Calculated properties

- HfNbC2 in Pmmm, Y substituting for Hf, under +0.8% of biaxial strain in the (100) plane ({110} on the underlying cubic axes), 1 in 8: r²SCAN DOS within ~0.4 eV of E<sub>F</sub> 0.260 states/eV per atom
- rhombohedral SnSb<sub>2</sub>S<sub>2</sub>Te<sub>2</sub> in R3m, No. 160, isolated sheet, 1L: optB88-vdW (remark: doubtful) ionization potential (IP) 3.9 eV